Computed values

[r2SCAN] KNaPdTe2 in Cmc21, no spin: formation energy = -0.84 eV per atom
[r2SCAN] CaYPS in P4/mmm: formation energy = -2.11 eV per atom
[r2SCAN] LuAu in Cmcm: formation energy = -0.93 eV per atom
[r2SCAN] Hf3Ni3Sb4 in I-43d: formation energy = -0.60 eV per atom